InGaZnO4:P (R3m, 11.1% substitution on the Ga site, [P] = 1.4×10²¹ cm⁻³), crystal with Ga and Zn in separate layers, periodic array of neutral dopants, at the undoped r2SCAN lattice, site symmetry m, no spin-orbit coupling | HSE06 on r2SCAN geometries (remark: this method missed its lab check; another form is close in energy, and other methods may prefer it) | Moss–Burstein shift from rigid-band filling of the pure host to the same electron concentration: 1.902 eV | rigid-band conductivity effective mass of the pure host at the same free-electron density: 0.619 m_0 | rigid-band unscreened plasma energy of the pristine host at equal electron density: 2.46 eV
SiH3 adsorbed on (112)-oriented, Si-terminated tetragonal MoSi2 after prior adsorption of 6.5 I atoms/nm², 1.24 nm² cell | rev-vdW-DF2 (remark: the surface itself rearranges; the layer has a lower arrangement that the search missed) | Bader charge on the adsorbate (net): -0.28 e | adsorbate-induced work function change: -0.09 eV | wavenumber of the stiffest harmonic adsorbate mode: 2210 cm-1
amorphous 1:3:6 indium-gallium-zinc oxide, O atom (neighbours Ga at 1.87 Å (which has 4 O), Zn at 1.99 Å (4 O), Zn at 2.02 Å (4 O), Zn at 2.26 Å (3 O); 3.45 Å from the defect) at an O vacancy (charge 0; the missing O was bonded to 4 Zn; nearest metals Zn at 1.6 Å, Zn at 1.8 Å, Zn at 1.8 Å, Zn at 2.9 Å and Zn at 3.1 Å) | LAK on r2SCAN geometries (remark: such values missed their lab check; a learned potential made the glass; the sign means little, as η is near 1) | ¹⁷O quadrupolar coupling constant C_Q: -1.54 MHz | quadrupole asymmetry parameter η: 0.99
orthorhombic Si2N2O (disilicon dinitride oxide) in Cmc21, #36, substitutional C on the N site, net spin 0 μB at charge +1 and 1 μB at charge 0 | HISS (remark: such values missed their lab check) | E_rel (q = +1, from the q = 0 geometry): 0.85 eV | mean number of phonons emitted (Huang–Rhys factor) on relaxing in charge state +1 from the charge 0 geometry: 12 | effective vibrational energy ħΩ of the charge +1 state along the +1/0 configuration coordinate: 59 meV | E_rel (q = 0, from the q = +1 geometry): 0.94 eV | mean number of phonons emitted (Huang–Rhys factor) on relaxing in charge state 0 from the charge +1 geometry: 13 | effective vibrational energy ħΩ of the charge 0 state along the +1/0 configuration coordinate: 64 meV